Computed values

Compound; Symmetry; Case; Theory; Remark; Result
monoclinic ZrO2, space group P21/c, with Si substituted on 6.25% of the cation sublattice; -; epitaxially strained to the (001) plane of the polar phase at -2% biaxial strain, in its own lowest-energy orientation, single Zr30Si2O64 SQS; r²SCAN+rVV10; the monoclinic phase is strongly distorted; "average effective coordination number of Si 4.0; average length of bonds to Si 1.661 Å; average effective coordination number of Zr 6.5; average length of bonds to Zr 2.121 Å; average effective coordination number of O 3.0; average length of bonds to O 2.067 Å"
amorphous HfO2 with a surface OH density of 6.7 nm⁻²; -; "C atom (in C3H9Si; bonded to 3 H and Si; one of 3 alike) of the adsorbed product of the step O-H* + SiMe3(NMe2) → O-SiMe3* + HNMe2, adsorbate coverage of 0.84 per nm²"; PBEsol ΔSCF on r²SCAN+rVV10 geometries; "not checked against measurements; one small patch, and a learned potential made the glass; the product may have lower forms"; C 1s core-level shift relative to C bonded to 3 H and one Si in gas-phase SiMe3(NMe2) -1.25 eV
clean W(110) surface; -; "reaction Mo(NtBu)2(NMe2)2 → Mo(NtBu)2(NMe2)* + NMe2* (Mo(NtBu)2(NMe2)2 = bis(tert-butylimido)bis(dimethylamido)molybdenum) at a full inhibitor layer of aniline (bound by aniline → C6H6N* + ½ H2; 2.0 per nm²), less one molecule per cell,, 1.48 nm² surface unit cell"; r²SCAN+rVV10; -; "Bader partial charge on the reacting Mo atom in the transition-state structure 1.90 e; Bader partial charge on the reacting N atom in the transition-state structure -1.17 e"
gas-phase reaction Zn(iPr-amd)(C2H5) → Zn(iPr-amd) + C2H5; -; iPr-amd: N,N'-diisopropylacetamidinate; r²SCAN-D4//PBE0-D3(BJ); not checked against measurements; reaction enthalpy at 298 K 260.5 kJ/mol
gaseous NbI3⁺; -; doublet, cation of: niobium triiodide; ωB97X-D3(BJ); -; "ω_harm (mode 2 of 6, numbered by increasing wavenumber) 50 cm^-1; ω_harm (mode 3 of 6, numbered by increasing wavenumber) 51 cm^-1; ω_harm (mode 4 of 6, numbered by increasing wavenumber) 203 cm^-1; ω_harm (mode 5 of 6, numbered by increasing wavenumber) 344 cm^-1; ω_harm (mode 6 of 6, numbered by increasing wavenumber) 344 cm^-1"
the intermediate in the aqueous cleavage of the Hf-O bond of Hf(OH)3-OHf(OH)3 (a cluster model of HfO2) by Cl⁻; -; "3 further explicit waters, etchant at 1 mol/L, a path on which the metal first binds the new group; at this point: with the bond whole and a new group other than water on the metal"; B3LYP-D4/C-PCM; -; "Hf(central)–O(leaving) bond length 2.178 Å; internuclear separation R(Hf–Cl) of the new bond 2.586 Å; angle of the new bond relative to the bond to the leaving group 86 deg"
surface decomposition of Rh(CH2CHCHCH)* to Rh* + CH2CHCHCH* over Rh(111); -; -; optB88-vdW//rev-vdW-DF2; this method puts whole depositions too far uphill; energy of reaction with all species adsorbed separately 0.24 eV
Mo(N(CH3)2)4 adsorbed on Mo/N-terminated β-Mo2N(001); -; -; optB88-vdW//rev-vdW-DF2; the same calculation in rev-vdW-DF2 missed its lab check on binding energies; "Gibbs adsorption energy within the harmonic approximation at 200 °C and 10 Pa -2.27 eV; Gibbs adsorption energy within the harmonic approximation at 300 °C and 10 Pa -1.89 eV; Gibbs adsorption energy within the harmonic approximation at 400 °C and 10 Pa -1.52 eV"
InP (F-43m) with Si on 3.7% of the P sites (7.3×10²⁰ cm⁻³); -; periodic array of neutral dopants, at the undoped r2SCAN+rVV10 lattice, no spin-orbit coupling; LAK on r²SCAN geometries; not checked against measurements; "change in energy with doping of the lowest level arising from valence band edge splitting -0.345 eV; VBM spectral weight (lowest split component) 21 %; doping-induced shift of the second-lowest sublevel of the split valence band edge 0.211 eV; Bloch spectral weight of the second level of the split VBM in order of increasing energy 78 %"
H_O (one H on an O site) in amorphous In-Ga-Zn oxide with In:Ga:Zn = 3:2:1; -; H bound to a pair of In atoms at distances of 1.98 and 2.01 Å, q = +1, no O closer to H than the one at 2.68 Å; r²SCAN; "a learned potential made the glass; this method's wavenumbers just missed their lab check"; "highest harmonic vibrational frequency of H 1146 cm^-1; Bader charge on H -0.46 e"
dissociation of adsorbed CH2CHCH2O into adsorbed CH2CHCH2 and O on Co(0001); -; -; harmonic transition-state theory on r²SCAN+rVV10//rev-vdW-DF2; the same calculation in rev-vdW-DF2 missed its lab check on barriers; "log10 of the rate constant of the forward reaction in s⁻¹ at 200 °C 7.4; log10 of the rate constant of the forward reaction in s⁻¹ at 300 °C 8.5; log10 of the rate constant of the forward reaction in s⁻¹ at 400 °C 9.2; log10 of the reverse rate coefficient in s⁻¹ per surface site at 300 °C, for unit coverages of the reacting species -0.2"
BaO in the rock-salt structure; -; stress-free, space group Fm-3m, pseudocubic axes a ≤ b ≤ c, single domain at 0 K and fixed strain; PBEsol; "not checked against measurements; the soft mode is very sensitive to the pseudopotentials"; "differential permittivity along c averaged over fields from −1 to +1 MV/cm 88.2; induced dipole moment per unit volume along c in a 1 MV/cm field 7.72 μC/cm²; energy-storage density W at E = 1 MV/cm (E ∥ c) 3.48 J/cm³"
[Co(C2H3N3)(H2O)5]2+ in water; -; "octahedral, quartet, ligand bound by 1 ring N, protonated at ring N; ligand, in any protonation state: 1,2,4-triazole"; B3LYP-D4/C-PCM with no outer waters; -; "O–H bond length of the H with the most positive partial charge 0.971 Å; zero-point energy 483.6 kJ/mol; number of atoms coordinated to Co 6"
gas-phase dissociative ionization e⁻ + Ta(NtBu)H → Ta(NtBu)⁺ + H + 2 e⁻; -; -; CCSD(T)//ωB97X-D3(BJ); "not checked against measurements; a ground state's spin is unsure; lacks the spin-orbit correction"; 0 K thermochemical threshold energy 9.43 eV
reaction AlH3(N(CH3)3)* → AlH2(N(CH3)3)* + H* on Al/Ni-terminated NiAl(110) precovered with 22.4 Ni per nm²; -; 0.94 nm² surface supercell; RPBE//rev-vdW-DF2; the top lies below the separated reactants or products; "ETS relative to the gas-phase reactant -1.99 eV; transition-state destabilization relative to the clean surface, both energies referenced to the gas (positive = less stable) -1.04 eV"
interstitial H in amorphous In-Ga-Zn-O with an In:Ga:Zn atomic ratio of 1:1:4; -; charge +1 (hydroxyl), O–Zn bond lengths 1.96 and 2.01 Å, O–In 2.36 Å, H to next O 2.08 Å; r²SCAN; "a learned potential made the glass; this method's wavenumbers just missed their lab check"; "calculated harmonic O-H stretch frequency 3455 cm^-1; d_O-H 0.980 Å; Bader charge on H 0.59 e"
α-quartz SiO2; #154; C_{O}-C_{O} complex, charge +1, spin 1/2, about C1 symmetry, nucleus: Si with 3 O at 1.59 to 1.60 Å and 1 C at 1.88 Å, 3.08 Å from the atom with the most spin; r²SCAN on HSE06 geometries; "this charge is never the stable one; the isotropic part lacks core polarization"; "²⁹Si Fermi contact term -88.6 MHz; anisotropic ²⁹Si hyperfine constant b (A∥ = a + 2b) -7.75 MHz"
the gas-phase reaction AlH2(SH) → AlH2 + SH; -; -; a collision-limit estimate on CCSD(T)//PBE0-D3(BJ); not checked against measurements; "log10 k∞ (s⁻¹), upper bound, 200 °C -27.0; log10 k∞ (s⁻¹), upper bound, 300 °C -19.3; log10 k∞ (s⁻¹), upper bound, 400 °C -13.9"
bare Mo(110); -; reaction Hf(MeCp)2Me(OMe) → Hf(MeCp)2(OMe)* + Me* (Hf(MeCp)2Me(OMe) = methoxo(methyl)bis(methylcyclopentadienyl)hafnium), 1.12 nm² cell; rev-vdW-DF2//r²SCAN+rVV10; "r2SCAN+rVV10 missed its lab check on barriers; crowded by its periodic images; the adsorbed molecule has a nearly broken bond"; activation barrier from the adsorbed state 0.98 eV
O vacancy with Mg in place of Hf beside it near the interface of amorphous HfO2 on amorphous In2O3; -; 0.0 angstroms inside the HfO2 (amorphous) from interface 1; HISS; "one site in one model; a metastable level in HSE06; the same calculation in HSE06 missed its lab check"; "Et − Ev (+2/+1), a-In2O3 2.22 eV; Et − Ev (+1/0), a-In2O3 1.60 eV"
gas-phase reaction Si(NMe2)3(NEtMe) → Si(NHMe)(NMe2)3 + C2H4; -; -; transition-state theory on ωB97M-V//PBE0-D3(BJ); not checked against measurements; "log10 k∞ (s⁻¹) at 200 °C -18.6; log10 k∞ (s⁻¹) at 300 °C -13.0; log10 k∞ (s⁻¹) at 400 °C -9.1"
TaC; Fm-3m; dissolved Mn, rich limits set by the pure elements or spontaneous vacancies, ignoring other compounds; RPBE on r²SCAN geometries; the same calculation in r2SCAN missed its lab check; "equilibrium activation energy for diffusion by the C vacancy mechanism, relative to its most stable site (Ta-rich limit) 5.05 eV; activation energy for C-vacancy-mediated diffusion at equilibrium under C-rich conditions, referenced to the most stable site 6.29 eV"
Nb; #229; H_{i} migration, H in 5-fold Nb coordination at the rate-determining saddle point for three-dimensional diffusion; r²SCAN; -; "lower local-mode energy ħω_⊥ of hydrogen transverse to the path (frozen host) 156 meV; higher H vibrational frequency ħω normal to the jump path in a rigid host lattice 226 meV"
OH⁻-induced splitting of the Zr–O bond in a water-solvated zirconium silicate cluster (Zr(OH)3-OSi(OH)3); -; hydrolytic pathway, 1 M etchant, 3 added explicit waters; r²SCAN-D4/SMD//B3LYP-D4; "this method missed its lab check; includes the metal's uptake of water; the metal may hold too few waters; forms with a further bridge, which can be much lower, were left out"; "relative Gibbs energy of the pre-reactive complex (25 °C, separated reactants as zero) -76.7 kJ/mol; relative Gibbs free energy of the Zr–O cleavage TS at 25 °C (separated reactants = 0) -37.5 kJ/mol; Gibbs energy ΔG of the post-reactive complex relative to the reactants at infinite separation (25 °C) -59.0 kJ/mol"